DFT results

[optPBE-vdW] ZrHfSe₂Te₂ (Cm), (100) in-plane biaxial strain of +1.5%: mean atomic volume = 29.9 A^3/atom
[r2SCAN+SOC] Ni₂LaAs₂ (P3̄m1): DOS within ~0.2 eV of EF = 0.681 states/eV per atom
[DFT (r2SCAN)] PdPtTi (P4/nmm): theoretical density = 12.53 g/cc, mean nearest-neighbour distance = 2.665 Å, a-axis length = 3.266 Å, unit-cell edge length c = 8.683 Å, average distance from the Pd site to its 14 nearest neighbors = 2.912 Å
[DFT (PBEsol)] Ca₂O₂Cl₃ (C2/m), -2% [100] uniaxial strain: mean atomic volume = 21.4 A^3/atom
[r2SCAN+D3(BJ)] 1T-TiSe2 (P-3m1): DOS within ~0.2 eV of EF = 0.232 states/eV per atom, mean carrier speed at the Fermi energy = 3.264 10⁵ m/s
[DFT (PBEsol)] InAgAt₄ (I4̄), (001) in-plane biaxial strain of -1.6%: calculated Eg^dir = 0.956 eV
[DFT (r2SCAN)] SnIrSc (F4̄3m): mean atomic volume = 21.3 A^3/atom
[DFT (r2SCAN)] MgY4Se7 (Cm), +3% uniaxial strain along [010]: mean atomic volume = 25.6 A^3/atom